Simulation summary

Task: estimate the optB88-vdW//rev-vdW-DF2 result for the reaction Ru(dmbd)(CO)3* → Ru(CH3C(CH)C(CH2)CH3)(CO)3* + H* on Ru(0001) precovered with 3.8 CO per nm² (1.59 nm² cell, dmbd: 2,3-dimethylbutadiene) (remark: the same calculation in rev-vdW-DF2 missed its lab check on clean surfaces' barriers; the clean surface's value is doubtful).
Answer: energy of the transition state less that on the clean surface, both relative to the gas 0.00 eV

Q: What does transition-state theory on RPBE//r2SCAN+rVV10 give for the reaction SiH3CH3(g) + H* → SiH2CH3* + H2(g) (exchange with a surface group; the two bonds swap partners) at a surface Ge atom on H-covered Ge(110) (1.36 nm² cell) (remark: not checked against measurements)?
A: The log10 of the rate of crossing the barrier in s⁻¹ (from the gas at 1 Torr, per free site, 300 °C) is -19.7, the log10 of the rate of crossing the barrier in s⁻¹ (from the gas at 1 Torr, per free site, 400 °C) is -16.3 and the log10 of the rate of crossing the barrier in s⁻¹ (from the gas at 1 Torr, per free site, 500 °C) is -13.9.

Task: estimate the r2SCAN result for a Zn atom (bonded to 4 O; 3.32 Å from the defect) at an O vacancy with one H 4.0 Å away (charge -1; as H on metal; the missing O was bonded to 1 In, 1 Ga and 1 Zn; the metals nearest to the vacant site are Ga at 1.4 Å, In at 1.7 Å, Zn at 2.2 Å, Zn at 3.3 Å and In at 3.5 Å) in amorphous InGaZnO4 (remark: not checked against measurements; a learned potential made the glass; metals trap two of the electrons, and in HSE06 such forms are almost never as stable as charge +1; without the cell's charged background, about 0.2 eV higher per unit of positive charge; with the core hole its sign may differ).
Answer: initial-state Zn 1s binding-energy shift (relative to its element's mean in the defect-free film) -0.38 eV and initial-state Zn 1s binding-energy shift (relative to the same atom without the defect) 0.15 eV

Q: What does r2SCAN+rVV10 give for the reaction 1/2 Cl2(g) → Cl(surface) on Rh(111) slab, initially bare, with Cl surface coverage of 12.1 atoms per square nanometre (surface unit cell of 0.75 nm²) (remark: this method missed its lab check; a rebuilt layer, which a real surface needn't reach; r2SCAN+rVV10's magnetism here may be an artefact)?
A: The mean reaction energy (from zero up to this coverage) is -1.60 eV and the mean reaction energy (from 8.0 per nm² up to this coverage) is -0.74 eV.

Q: What does HSE06 give for the F interstitial in stibnite (antimony sulfide) (atoms exchanged with reservoirs of the pure elements) (remark: a lower state may be missing; an unsure finite-size correction; the guest may have taken a host atom's site; not checked against measurements)?
A: The formation energy with Fermi level at valence band top (charge +5) is -4.66 eV.

Task: estimate the CCSD(T)//ωB97X-D3(BJ) result for the exchange reaction HfH3(CH3O)(g) + AlH3(g) → HfH4(g) + AlH2(CH3O)(g) (remark: not checked against measurements; the saddle lies below the separated products; its basis overbinds saddles with such heavy atoms, so the barrier is probably too low).
Answer: activation enthalpy at 298 K (from separated reactants, singlet path) -54.8 kJ/mol

Task: estimate the PBEsol ΔSCF on r2SCAN+rVV10 geometries result for a C atom (bonded to H, 2 C and Ir; one of 5 alike) of intact adsorbed (1,3-cyclohexadiene)(methylcyclopentadienyl)iridium on uncovered (111) face of iridium (adsorption density 0.98 nm⁻²) (remark: not checked against measurements; partly dissociated, with a bond stretched by over 18%).
Answer: core-level C 1s binding-energy shift (relative to C bonded to H, 2 C and Ir in gaseous Ir(MeCp)(chd), a mean over 5 such atoms, after adding the adsorbate-free surface's work function) -0.21 eV

Q: What does TASK give for an In dangling-bond defect (two In–P back bonds, one In–O) in the interfacial region of HfO2 on In-terminated InP(001) (site in InP, distance to interface 2 = 1.0 Å, lower (001) face terminated by cations, next to HfO2) (remark: one site in one model; one charge is only metastable; the carrier is trapped on other atoms nearby; a charge may be bound only by the small cell; the same calculation in HSE06 failed its lab check on Si and SiC)?
A: The transition level above valence band of InP (+1/0) is 1.95 eV.

Q: What does r2SCAN give for an O atom (bonded to 1 Ga and 2 Zn; 2.57 Å from the defect) at interstitial H (charge -1; as H on metal; nearest metals Zn at 1.6 Å, Zn at 1.6 Å, Zn at 2.8 Å, Zn at 2.9 Å and Zn at 3.2 Å) in amorphous Ga-Zn-O with Ga:Zn = 1:5 (remark: not checked against measurements; a learned potential made the glass; usually not the lowest form at this charge; includes a lasting rearrangement of the glass; without the cell's charged background, about 0.2 eV higher per unit of positive charge; with the core hole its sign may differ)?
A: The initial-state O 1s binding-energy shift (relative to its element's mean in the defect-free film) is -0.31 eV and the initial-state O 1s binding-energy shift (relative to the same atom without the defect) is 0.06 eV.

Task: estimate the rev-vdW-DF2 on r2SCAN+rVV10 geometries result for the reaction Ta-O + H2S → Ta-SH + H-O of one molecule with one Ta-O bond in amorphous Ta2O5 (at one 1.9 Å bond picked as typical, with the attacked Ta bonded to 6 O, and the leaving O to 2 Ta at an angle of 141° to the bond) (remark: the same calculation in r2SCAN+rVV10 missed its lab check on reaction energies; a learned potential made the glass; other bonds change too; the search is unsure in glasses with a metal; the attacked bond doesn't fully break).
Answer: reaction energy (from the free gas and the empty glass, negative if favourable) 1.70 eV

Q: What does r2SCAN give for Si on In's site next to a vacancy of P in zinc-blende InP (F-43m) (charge +1, Cs symmetry, local vibrational mode: the 5th highest of 5, in a phonon gap) (remark: its lab check passed, but had no case like this)?
A: The harmonic wavenumber is 186 cm-1.

Q: What does HSE06 give for the vanadium interstitial in zinc-blende Si0.5Ge0.5 (an ordered alloy, charge +1, spin 2, about Td symmetry, nucleus: Ge with 4 Si at 2.40 to 2.46 Å and 1 V at 2.81 Å, 2.81 Å from the atom with the most spin, mean of 6 alike) (remark: the ground state is unsure; a mean over unlike nuclei or directions; the isotropic part lacks core polarization)?
A: The isotropic ⁷³Ge hyperfine coupling a is 1.04 MHz and the axial ⁷³Ge hyperfine coupling b (A∥ = a + 2b) is -0.96 MHz.